formula & case & functional & remark & total energy difference with respect to the wurtzite phase [meV per formula unit] \\
\hline
layered hexagonal (held flat) AlN with Mg on 4.17% of the cation sites and Zr on 4.17% of the cation sites & stress-free, one quasi-random Al44Mg2Zr2N48 cell & r2SCAN+rVV10 & not checked against measurements & 182.7 \\
rock salt GaN with Zn on 12.5% of the cation sites and Ti on 12.5% of the cation sites & stress-free, one quasi-random Ga36Zn6Ti6N48 cell & DFT (PBEsol) & the same calculation in r2SCAN+rVV10 missed its lab check & 610.0 \\